When delafossite silver aluminum oxide (#166) is calculated with GLLB-SC, the calculated minimum vertical band gap is 4.270 eV.